First-principles data

We ran r²SCAN on r²SCAN+rVV10 geometries on reacted ZrCp(NMe2)3 (turned into C11H24N3Zr (with H from the slab, with no bond to the surface)) on Ru(0001), with a full layer of H in fcc hollows (coverage 0.99 per nm²) (remark: other products may be lower) and found that its post-adsorption work function φ is 2.54 eV.